Q: What does HSE06 give for RbBaP (Pnma)?
A: The calculated bandgap is 1.74 eV.

Q: What does r2SCAN0 give for Ba₂₄Sr₁₁CuO₃₆ (Pm, #6)?
A: The calculated bandgap is 3.82 eV.

Task: estimate the HSE06+D3 result for ScGa₃(NO₂)₄(NO₃)₁₆ (I4̄, #82).
Answer: calculated bandgap 3.86 eV

Task: estimate the HSE06 result for Bi₂SeS₂ (Pnma, #62).
Answer: calculated bandgap 1.63 eV

Task: estimate the HSE06 result for La2ZnNiO6 (P21/c).
Answer: calculated bandgap 2.20 eV

Q: What does evGW0 give for NASICON Na₄Hf₂Si₃O₁₂?
A: The calculated bandgap is 7.71 eV.

Task: estimate the r2SCANh result for CaMg₇Zn₄O₁₂ (P3m1, #156).
Answer: calculated bandgap 4.63 eV

Task: estimate the HSE06 result for Ca₄GeN₄ (P2₁/c, #14).
Answer: calculated bandgap 2.46 eV